Simulation summary

## Ge(001)-(2×1):Cl, reaction GeH4(g) + Cl* → GeH3* + HCl(g) (exchange with a surface group; the two bonds swap partners) at a surface Ge atom, 2.56 nm² surface cell
r2SCAN+rVV10 results
Ge-Ge bond length of the newly formed bond in the product: 2.43 angstrom